[DFT-PBEsol] AlB₅N₄As₂ (space group Cm): mean radius of the first coordination shell around the arsenic site = 2.002 Å
[DFT-PBE] Tl₂Ga₂S₃Se (space group Pm) (remark: doubtful): reciprocal of the direction-averaged inverse hole effective mass = 1.534 mₑ